Calculated properties

Si3Ge (P-4m2) with Pb on 2.08% of the Si sites (7.5×10²⁰ cm⁻³), ordered alloy, periodic array of neutral dopants, site beside 2 Si and 2 Ge, at the undoped r2SCAN lattice, a competing form, moved to the site beside 4 Si, site symmetry -42m / r²SCAN (remark: not checked against measurements) / relative energy with respect to the preferred configuration with site symmetry mm2 0.12 eV / avg. NN bond length at the Pb atom 2.578 Å / deviation of the lead position from the ideal site 0.00 Å
Si₃Ge (P-4m2) with a substitutional Tl concentration of 7.5×10²⁰/cm³ (2.08% of Si lattice sites), ordered alloy, periodic array of neutral dopants, site beside 2 Si and 2 Ge, at the undoped r2SCAN lattice, a competing form, moved to the site beside 4 Si, site symmetry -42m / r²SCAN (remark: not checked against measurements) / relative energy with respect to the preferred configuration with site symmetry mm2 0.17 eV / avg. NN bond length at the Tl atom 2.537 Å / deviation of the thallium position from the ideal site 0.00 Å